Zr₂Cu (110) surface (C2/m, monoclinic), 9.0 Å film; EAM (force field); surface energy: 1.4 J/m2
ScLuSi₂O₇ (C2, monoclinic), neutral O monovacancy (site 3 of 4), 33-atom cell, from the pure elements; DFT (PBE) (remark: doubtful: it includes the strain energy of another functional's geometry); defect formation energy: 5.0 eV
rocksalt hafnium mononitride (001) surface (Fm-3m, cubic), 9.0 Å film; DFT (PBE) (remark: doubtful: it includes the strain energy of another functional's geometry); surface energy: 1.5 J/m2
ilmenite magnesium metatitanate; PBE0; calculated band gap: 6.1 eV; vs expt.: band gap = 3.7 eV (298 K)
TiGeSi₂O₈ (C2, monoclinic); HSE03; calculated band gap: 6.0 eV
MoW (001) surface (Imma, orthorhombic), 4.4 Å film; DFT (PBEsol); work function: 4.6 eV
AlCsS₂ (C2/c, monoclinic); SevenNet-l3i5 (machine-learned potential); elastic Debye temperature: 151.4 K
scandium(III) oxide (R-3c, rhombohedral); DFT (PBEsol); energy of formation: -3.6 eV/atom; vs expt.: Sc2O3 (cubic, Ia-3): formation enthalpy = -3.955 eV/atom (298 K)
ZrTiSn2S8, sheet; DFT (PBE); electron affinity: 6.3 eV
GaNaTe₂ (101) surface (I4/mcm, tetragonal), 13.0 Å film; HSE06@PBE; electron affinity: 3.9 eV
WZrC₂ (P-6m2, hexagonal); PET-OMAD-S (machine-learned potential); energy of formation: -0.2 eV/atom
lithium chloride (Immm, orthorhombic), neutral interstitial Li, under +1.6% of biaxial strain in the (110) plane, 32-atom cell; TPSS; net spin moment of the cell: 1 μB; largest spin moment on one atom: 0.039 μB
AlGaInAs₃, (10-10)-oriented slab, about 7 Å thick (on the ordered crystal's own axes), with Sb for the outermost As; DFT-LDA; electron affinity: 4.0 eV
V₃Nb₃As₂ (R32, rhombohedral); DFT (PBEsol); energy of formation: -0.4 eV/atom
Mg2Ge3O8 (C2/m), (100) surface, 14.6 Å film; rigid-ion Morse (force field); surface energy: 0.9 J/m2
Ge₂SiN₄ (Cc, monoclinic), neutral Si monovacancy, 28-atom cell; mBJ; net spin moment of the cell: 4 μB; largest spin moment on one atom: 0.592 μB